According to r2SCAN, VMnCoPt in P1̄, #2 (remark: doubtful) has a longitudinal sound speed in the polycrystalline material of 5.072 km s⁻¹, a vt (polycrystal) of 2.899 km s⁻¹ and a Debye temperature ΘD from the average sound velocity of 404.2 K.
At the PBEsol level, Sr2Zn2In3Ga3 in C2 shows a longitudinal sound speed in the polycrystalline material of 3.652 km s⁻¹, a vt (polycrystal) of 1.989 km s⁻¹ and a Debye temperature ΘD from the average sound velocity of 232.9 K.
At the PBEsol level, Sn2SiGeN4 in Cm shows a longitudinal sound speed in the polycrystalline material of 6.209 km s⁻¹, a vt (polycrystal) of 3.739 km s⁻¹ and a Debye temperature ΘD from the average sound velocity of 521.5 K.
According to MACE-MPA-0 (machine-learned potential), antiperovskite Ba₃SnO in Pm3̄m, #221 has a longitudinal sound speed in the polycrystalline material of 3.641 km s⁻¹, a vt (polycrystal) of 2.100 km s⁻¹ and a Debye temperature ΘD from the average sound velocity of 216.1 K.
According to MACE-MPA-0 (machine-learned potential), In₃GaBP₂As₃ in C2, #5 has a longitudinal sound speed in the polycrystalline material of 4.516 km s⁻¹, a vt (polycrystal) of 2.362 km s⁻¹ and a Debye temperature ΘD from the average sound velocity of 273.7 K.
At the PBEsol level, Pt3ZnPbSb in Amm2 shows a longitudinal sound speed in the polycrystalline material of 3.567 km s⁻¹, a vt (polycrystal) of 1.669 km s⁻¹ and a Debye temperature ΘD from the average sound velocity of 208.3 K.
At the PBEsol level, Co₅PdNi₆ in Cmmm, #65 shows a longitudinal sound speed in the polycrystalline material of 6.264 km s⁻¹, a vt (polycrystal) of 3.398 km s⁻¹ and a Debye temperature ΘD from the average sound velocity of 510.6 K.
At the MACE-MPA-0+D3(BJ) (machine-learned potential) level, half-Heusler ZrPdGe in F4̄3m, #216 shows a longitudinal sound speed in the polycrystalline material of 5.087 km s⁻¹, a vt (polycrystal) of 2.312 km s⁻¹ and a Debye temperature ΘD from the average sound velocity of 291.4 K.
According to PBEsol, TiMnSb in Pnma has a longitudinal sound speed in the polycrystalline material of 5.060 km s⁻¹, a vt (polycrystal) of 2.589 km s⁻¹ and a Debye temperature ΘD from the average sound velocity of 338.8 K.
According to r2SCAN, TaMoRhCo in Fmmm, #69 has a longitudinal sound speed in the polycrystalline material of 5.360 km s⁻¹, a vt (polycrystal) of 2.490 km s⁻¹ and a Debye temperature ΘD from the average sound velocity of 344.9 K.
According to HSE06, Y₆Au₄AlGa in I4/mmm, #139 has a longitudinal sound speed in the polycrystalline material of 3.925 km s⁻¹, a vt (polycrystal) of 2.129 km s⁻¹ and a Debye temperature ΘD from the average sound velocity of 247.8 K.
At the LDA level, Al4Si2SeS in I-4 shows a longitudinal sound speed in the polycrystalline material of 6.596 km s⁻¹, a vt (polycrystal) of 3.582 km s⁻¹ and a Debye temperature ΘD from the average sound velocity of 424.6 K.
According to PBEsol, NbW3Pt2Al6 in R3m has a longitudinal sound speed in the polycrystalline material of 5.726 km s⁻¹, a vt (polycrystal) of 3.331 km s⁻¹ and a Debye temperature ΘD from the average sound velocity of 448.7 K.
At the PBEsol level, Mg₆GeO₈ in Fm3̄m, #225 shows a longitudinal sound speed in the polycrystalline material of 8.597 km s⁻¹, a vt (polycrystal) of 5.234 km s⁻¹ and a Debye temperature ΘD from the average sound velocity of 802.2 K.
According to PBEsol, MgZn2V2O8 in C2/m has a longitudinal sound speed in the polycrystalline material of 6.668 km s⁻¹, a vt (polycrystal) of 3.468 km s⁻¹ and a Debye temperature ΘD from the average sound velocity of 519.9 K.
According to PBEsol, Mg2SnSiAs4 in I-4 has a longitudinal sound speed in the polycrystalline material of 4.683 km s⁻¹, a vt (polycrystal) of 2.442 km s⁻¹ and a Debye temperature ΘD from the average sound velocity of 276.6 K.